With HSE06 on r2SCAN geometries, we obtain for an O atom (bonded to 3 Ga; 2.57 Å from the defect) at two interstitial H from a split H2 (charge 0; as one H on metal and a hydroxyl; the metals nearest to either H are Ga at 1.6 Å, Ga at 2.4 Å, Ga at 2.5 Å, Zn at 2.8 Å and Ga at 3.0 Å) in amorphous Ga-Zn oxide (Ga:Zn = 5:1) (remark: such values missed their lab check; a learned potential made the glass) a quadrupole coupling C_Q of ¹⁷O of 4.45 MHz.

With HSE06 on r2SCAN geometries, we obtain for an O atom (bonded to 1 In and 3 Zn at 1.92 to 2.13 Å) in amorphous In-Ga-Zn-O (In:Ga:Zn = 2:1:3) (quenched structure 3, no defects) (remark: such values missed their lab check; a learned potential made the glass) a quadrupole coupling C_Q of ¹⁷O of -1.79 MHz.

Calculations on an O atom (bonded to 3 In; 3.14 Å from the defect) at an O vacancy (charge 0; the missing O was bonded to 2 In and 1 Ga; nearest metals In at 1.9 Å, In at 2.1 Å, Ga at 2.2 Å, In at 3.6 Å and In at 3.6 Å) in amorphous indium gallium oxide with an atomic In:Ga ratio of 2:1 with DFT (r2SCAN) (remark: such values missed their lab check; a learned potential made the glass; it may ionize in a larger cell) yield a quadrupole coupling C_Q of ¹⁷O of 6.00 MHz and a field-gradient asymmetry η of 0.52.

With LAK on r2SCAN geometries, we obtain for an O atom (bonded to 3 Ga; 3.64 Å from the defect) at an O vacancy (charge 0; the missing O was bonded to 4 Ga; nearest metals Ga at 1.5 Å, Ga at 2.0 Å, Ga at 2.3 Å, Ga at 2.4 Å and Ga at 3.3 Å) in amorphous indium gallium oxide with an atomic In:Ga ratio of 1:5 (remark: such values missed their lab check; a learned potential made the glass) a quadrupole coupling C_Q of ¹⁷O of 3.99 MHz.